Computed values

[r²SCAN+D3(BJ)-ATM] In₂Ga₃Al₂Sb₇ [Imm2, #44], neutral In-on-Al antisite defect (site 2 of 2), 28-atom supercell, referenced to the pure elements: defect formation enthalpy ΔHf = 0.08 eV